Simulation summary

Task: estimate the r²SCAN result for Rb2CaSnF6 (R-3).
Answer: formation enthalpy -3.13 eV per atom

Task: estimate the r²SCAN result for monoclinic TiZnRb2Se4 (C2, monoclinic).
Answer: theoretical density 3.91 g/cm³, formation energy with respect to competing phases -19 meV atom⁻¹ and cohesive energy 3.55 eV per atom

Task: estimate the r²SCAN result for hexagonal PdLuGe (P-62m, hexagonal).
Answer: theoretical density 10.58 g/cm³, cohesive energy 5.01 eV per atom and density of states at the Fermi energy 0.309 per eV per atom

Q: What does PET-OMAD, anharmonic (SCPH), at 300 K (on a structure that the potential relaxed and DFT didn't) give for rhombohedral Zn4LiP3 (R-3m, rhombohedral) (temperature: 300)?
A: The V(300 K) from SCPH with an ML potential is 17.09 A^3/atom.

Task: estimate the GGA-PBEsol result for LiIrSn2 (Fm-3m).
Answer: magnetic moment 0.00 Bohr magnetons per atom

Q: What does r²SCAN give for K2CdGe2F12 (I-4)?
A: The magnetic moment is 0.00 Bohr magnetons per atom.

Task: estimate the r2SCAN, from the Fermi surface result for tetragonal Cu4Ru5Ti6 (I4/mmm, tetragonal).
Answer: average plasma frequency 3.38 eV

Task: estimate the vdW-DF3-opt2 result for orthorhombic AgI2Br (Cmcm, orthorhombic).
Answer: theoretical density 5.36 g/cm³ and density of states at the Fermi energy 0.237 per eV per atom

Task: estimate the r2SCAN+rVV10 result for trigonal Bi2ZrLi2 (P-3m1, trigonal).
Answer: theoretical density 7.16 g/cm³, cohesive energy 3.36 eV per atom and density of states at the Fermi energy 0.194 per eV per atom

Task: estimate the GW (G₀W₀@r2SCAN) result for olivine ZnLu2S4.
Answer: calculated Eg 3.92 eV
In experiments on ZnLu2S4 (Pnma), the band gap is 3.7 eV (olivine type).

Task: estimate the r²SCAN result for RbLu2F7 (I-4m2).
Answer: calculated Eg 6.05 eV

Q: What does r2SCAN+D3 give for rhombohedral SbI3 (R-3, rhombohedral)?
A: The theoretical density is 5.00 g/cm³ and the formation energy with respect to competing phases is -168 meV atom⁻¹.
In experiments on it, the density is 4.92 g/cm³ (290 K).